{"compound": "In2AlNP2(010)", "space_group": "#44", "system": "9.8-Å-thick slab", "method": "r2SCAN", "mean distance to the nearest neighbour [Å]": 2.253, "distance between the film's outermost nuclei [Å]": 8.622, "shortest distance between two atoms [Å]": 1.933}